Calculated properties

crystal & symmetry & method & remark & ω_max(Γ) [1/cm] & experiment \\
\hline
BaGa2Se4 & I422 & r2SCAN+rVV10 & without LO-TO splitting & 289 & - \\
Al16Co7Hf6 & Fm-3m & r2SCAN meta-GGA & without LO-TO splitting & 412 & - \\
Cr4Cu2MgS8 & R-3m & r2SCAN meta-GGA & without LO-TO splitting & 418 & - \\
Al2Ca2O9Sn2 & Pbcn & r2SCAN meta-GGA & without LO-TO splitting & 894 & - \\
BaIr2O6 & P-31m & r2SCAN meta-GGA & without LO-TO splitting & 681 & - \\
AgO7P2Pd & C2 & r2SCAN meta-GGA & has imaginary modes; without LO-TO splitting & 1112 & - \\
AlO3Sn & P-31m & r2SCAN meta-GGA & without LO-TO splitting & 769 & - \\
cuspidine-type Ga2La4O9 & - & r2SCAN meta-GGA & without LO-TO splitting & 768 & - \\
AlN3Sr3 & P63/m & r2SCAN meta-GGA & without LO-TO splitting & 698 & - \\
La2MgMoO6 & P-1 & r2SCAN+U & without LO-TO splitting & 717 & - \\
CdI6Pb2 & P-31m & r2SCAN+rVV10 & without LO-TO splitting & 121 & - \\
CoO6PdPt2 & Cmmm & r2SCAN+U & without LO-TO splitting & 728 & - \\
iron trialuminide & P42/mnm & r2SCAN meta-GGA & without LO-TO splitting & 446 & - \\
FeGeSbO6 & P-31c & r2SCAN+U & without LO-TO splitting & 726 & - \\
Ba2NO3Ta & Cmcm & r2SCAN meta-GGA & has imaginary modes; without LO-TO splitting & 929 & - \\
LaMnN2 & Pmmn & r2SCAN meta-GGA & without LO-TO splitting & 628 & - \\
Cs2NbI2Br4 & I4/mmm & r2SCAN+rVV10 & without LO-TO splitting & 228 & - \\
Fe3Al & Fm-3m & r2SCAN meta-GGA & has imaginary modes; without LO-TO splitting & 356 & - \\
AtCa2N & R-3m & r2SCAN meta-GGA & without LO-TO splitting & 368 & - \\
cubic double perovskite CrO6Sr2Ta & - & r2SCAN+U & has imaginary modes; without LO-TO splitting & 869 & - \\
Gd3InN & Pm-3m & r2SCAN meta-GGA & without LO-TO splitting & 334 & - \\
distrontium divanadate & C2/m & r2SCAN meta-GGA & without LO-TO splitting & 921 & - \\
rocksalt zirconium(IV) carbide & Fm-3m & r2SCAN meta-GGA & without LO-TO splitting & 405 & zone-centre TO phonon 13 THz (zone-centre optical mode, TO and LO not distinguished) \\
lithium vanadyl silicate & P4/nmm & r2SCAN+U & without LO-TO splitting & 1004 & - \\
Cl6CuRb2Rh & Fm-3m & r2SCAN meta-GGA & without LO-TO splitting & 301 & - \\
Cu3O12Sn4 & Im-3 & r2SCAN meta-GGA & has imaginary modes; without LO-TO splitting & 669 & - \\
CaTe4Y2 & Imma & r2SCAN+rVV10 & without LO-TO splitting & 206 & - \\
Li2PdP2O7 & Imma & r2SCAN meta-GGA & without LO-TO splitting & 1197 & - \\
Ba3CaFe2O9 & P63/mmc & r2SCAN+U & without LO-TO splitting & 755 & - \\
AsBiCd2O6 & Cmc21 & r2SCAN meta-GGA & without LO-TO splitting & 823 & - \\
Cu2MgSnTe4 & I-4 & r2SCAN+rVV10 & without LO-TO splitting & 262 & - \\
BaBr6K4 & Cmcm & r2SCAN+rVV10 & without LO-TO splitting & 170 & - \\